{"formula": "unsupported 6-cation-layer (111) slab cleaved from ferroelectric o-Hf0.5Zr0.5O2 (Pca21)", "case": "c-axis polarization, Hf and Zr occupying alternate planes, 1×2 lateral cell, adsorbed OH⁻ on the positive face and H⁺ on the negative face, each at a coverage of 2 per 91 Å²", "xc": "r2SCAN+rVV10", "remark": "not checked against measurements; sensitive to the arrangement of H; the k-mesh can miss a band edge", "ionisation energy (polarization's positive face) [eV]": 6.58, "ionisation energy (polarization's negative face) [eV]": 5.94, "electron affinity (polarization's positive face) [eV]": 2.52, "electron affinity (polarization's negative face) [eV]": 1.88, "calculated band gap (counting any surface states) [eV]": 4.06}
{"formula": "unsupported 8-cation-layer (101) slab cleaved from ferroelectric o-HfO2 (Pca21)", "case": "polar axis along c, N-for-O substitution on the positive face and H⁺ adsorption on the negative face, 1 of each per 36 Å² cell", "xc": "HSE06 on r2SCAN+rVV10 geometries", "remark": "this method missed its lab check; sensitive to the arrangement of H; the k-mesh can miss a band edge", "ionisation energy (from the bulk band edge, polarization's positive face) [eV]": 7.56, "ionisation energy (from the bulk band edge, polarization's negative face) [eV]": 6.72}